Calculated properties

Task: estimate the r2SCAN result for hexagonal Sc₅Pd₉Si₇ (space group P-6).
Answer: bulk modulus B 150 GPa

Task: estimate the r2SCAN result for cubic HfTaFeCo (space group F-43m).
Answer: bulk modulus B 181 GPa

Q: What does r2SCAN give for orthorhombic Ni₄SnAs₃ (space group Imm2)?
A: The bulk modulus B is 143 GPa.

Q: What does r2SCAN give for rhombohedral YSc₂AlS₆ (space group R3)?
A: The bulk modulus B is 88 GPa.

Task: estimate the r2SCAN result for orthorhombic Ca₂Ir₂Zn (space group Immm).
Answer: bulk modulus B 96 GPa

Task: estimate the r2SCAN result for hexagonal RuIr (space group P-6m2).
Answer: bulk modulus B 361 GPa

Task: estimate the r2SCAN result for tetragonal Fe₄CoSi (space group P4/mmm).
Answer: bulk modulus B 197 GPa

Task: estimate the r2SCAN+rVV10 result for AlTe (space group P-6m2).
Answer: bulk modulus B 25 GPa

Task: estimate the r2SCAN result for orthorhombic HfZrAs₂Se₂ (space group Imm2).
Answer: bulk modulus B 102 GPa

Q: What does r2SCAN give for monoclinic Sc₄GaTeSe₂ (space group P2/m)?
A: The bulk modulus B is 74 GPa.

Task: estimate the r2SCAN result for hexagonal Ti₆ZnAs₂ (space group P-62m).
Answer: bulk modulus B 140 GPa

Task: estimate the r2SCAN result for Ti5FeIr4 (space group P4/mmm).
Answer: bulk modulus B 212 GPa

Q: What does r2SCAN give for Sc4CNSe2 (space group P2/m)?
A: The bulk modulus B is 129 GPa.

Task: estimate the r2SCAN+U result for orthorhombic Ca₂Mn₂O₅ (space group Pbam).
Answer: bulk modulus B 122 GPa

Q: What does r2SCAN give for tetragonal NdCu₄Al₈ (space group I4/mmm)?
A: The bulk modulus B is 111 GPa.

Q: What does r2SCAN+rVV10 give for rhombohedral Ca₂AuSi (space group R3m)?
A: The bulk modulus B is 32 GPa.

Q: What does r2SCAN give for orthorhombic YScCr₂B₈ (space group Pmc2₁)?
A: The bulk modulus B is 210 GPa.

Task: estimate the r2SCAN result for monoclinic La₂Ti₄O₁₁ (space group C2/c).
Answer: bulk modulus B 144 GPa

Task: estimate the r2SCAN result for orthorhombic Y₂PdAuGa₄ (space group Amm2).
Answer: bulk modulus B 105 GPa

Q: What does r2SCAN give for tetragonal Pd₄AuGaP (space group P4/mmm)?
A: The bulk modulus B is 170 GPa.

Q: What does r2SCAN give for ZrCuGa (space group P-6m2)?
A: The bulk modulus B is 132 GPa.

Q: What does r2SCAN give for orthorhombic Sc₄InS₂ (space group Cmcm)?
A: The bulk modulus B is 86 GPa.

Q: What does r2SCAN give for monoclinic Rb₂SiH₂F₄ (space group C2/m)?
A: The bulk modulus B is 26 GPa.

Q: What does r2SCAN give for tetragonal LaY₃B₂₄ (space group P4/mmm)?
A: The bulk modulus B is 179 GPa.

Q: What does r2SCAN give for orthorhombic Mn₃Rh₄Zn (space group Pmmm)?
A: The bulk modulus B is 182 GPa.

Task: estimate the r2SCAN result for cubic CuMn₂S₄ (space group Fd-3m).
Answer: bulk modulus B 88 GPa

Q: What does r2SCAN give for cubic ZrNiPtIn (space group F-43m)?
A: The bulk modulus B is 164 GPa.

Task: estimate the r2SCAN result for tetragonal Ca₂PdCu₃P₄ (space group P-4m2).
Answer: bulk modulus B 104 GPa

Q: What does r2SCAN give for trigonal Ca₂Au₆Sb (space group P-3m1)?
A: The bulk modulus B is 86 GPa.

Q: What does r2SCAN+U give for monoclinic Ca₂CrF₆ (space group P2₁/c)?
A: The bulk modulus B is 39 GPa.

Task: estimate the r2SCAN result for orthorhombic NpSi (space group Cmcm).
Answer: bulk modulus B 73 GPa

Q: What does r2SCAN+rVV10 give for stannite Ag₂CdGeSe₄?
A: The bulk modulus B is 55 GPa.